DFT results

Task: estimate the HSE12s result for Al3N2P (space group Cmc21) (on the lattice of Ga3N2P).
Answer: calculated bandgap energy 3.62 eV